Calculated properties

SrCaPd₂ (Amm2) | DFT (r2SCAN) | mean Bader basin volume (Sr): 20.0 Å³ | mean Bader basin volume (Ca): 15.4 Å³ | mean Bader basin volume (Pd): 32.7 Å³
Ba₄O₃ (P4̄3m) | r²SCAN+rVV10 | mean Bader basin volume (Ba): 36.9 Å³ | mean Bader basin volume (O): 21.4 Å³
alpha-copper molybdate | DFT (r2SCAN) | mean Bader basin volume (Cu): 9.8 Å³ | mean Bader basin volume (Mo): 11.0 Å³ | mean Bader basin volume (O): 15.9 Å³
Ca3(AsO4)2 (C2/m) | DFT (r2SCAN) | mean Bader basin volume (Ca): 12.0 Å³ | mean Bader basin volume (As): 7.6 Å³ | mean Bader basin volume (O): 15.6 Å³
Mo2(PO4)(P2O7) (C2) | r²SCAN+U | mean Bader basin volume (Mo): 11.7 Å³ | mean Bader basin volume (P): 2.8 Å³ | mean Bader basin volume (O): 15.6 Å³
CrRh₂ (P6₃/mmc) | DFT (r2SCAN) | mean Bader basin volume (Cr): 10.3 Å³ | mean Bader basin volume (Rh): 15.1 Å³
Rb4TlLa3O8 (R-3m) | DFT (r2SCAN) | mean Bader basin volume (Rb): 24.6 Å³ | mean Bader basin volume (Tl): 18.4 Å³ | mean Bader basin volume (La): 19.1 Å³ | mean Bader basin volume (O): 16.4 Å³
Ni₈GaAs₂ (Immm) | DFT (r2SCAN) | mean Bader basin volume (Ni): 11.0 Å³ | mean Bader basin volume (Ga): 11.2 Å³ | mean Bader basin volume (As): 14.3 Å³
Li₂IrPtCd₂In₂ (P4̄m2) | DFT (r2SCAN) | mean Bader basin volume (Li): 3.5 Å³ | mean Bader basin volume (Ir): 25.3 Å³ | mean Bader basin volume (Pt): 25.4 Å³ | mean Bader basin volume (Cd): 19.2 Å³ | mean Bader basin volume (In): 20.1 Å³
RbCa(NH2)3 (C2/c) | DFT (r2SCAN) | mean Bader basin volume (Rb): 27.2 Å³ | mean Bader basin volume (Ca): 12.6 Å³ | mean Bader basin volume (N): 19.4 Å³ | mean Bader basin volume (H): 5.2 Å³
MgCo₄In₆ (I4̄2m) | DFT (r2SCAN) | mean Bader basin volume (Mg): 8.7 Å³ | mean Bader basin volume (Co): 15.3 Å³ | mean Bader basin volume (In): 24.0 Å³
Ba₃AcMn₂O₈ (Amm2) | r²SCAN+U | mean Bader basin volume (Ba): 22.3 Å³ | mean Bader basin volume (Mn): 7.3 Å³ | mean Bader basin volume (Ac): 21.8 Å³ | mean Bader basin volume (O): 13.1 Å³
FrCm(SO4)2 (P-3) | DFT (r2SCAN) | mean Bader basin volume (Fr): 41.7 Å³ | mean Bader basin volume (Cm): 18.1 Å³ | mean Bader basin volume (S): 3.6 Å³ | mean Bader basin volume (O): 18.0 Å³
Cu₇Zn₄Ga (P1̄) | DFT (r2SCAN) | mean Bader basin volume (Cu): 12.3 Å³ | mean Bader basin volume (Zn): 12.2 Å³ | mean Bader basin volume (Ga): 13.1 Å³
MnPt₃Te₈ (R3̄m) | r²SCAN+rVV10 | mean Bader basin volume (Mn): 12.6 Å³ | mean Bader basin volume (Pt): 20.3 Å³ | mean Bader basin volume (Te): 31.7 Å³
LaSnSi (Cmcm) | DFT (r2SCAN) | mean Bader basin volume (La): 23.9 Å³ | mean Bader basin volume (Sn): 31.4 Å³ | mean Bader basin volume (Si): 25.6 Å³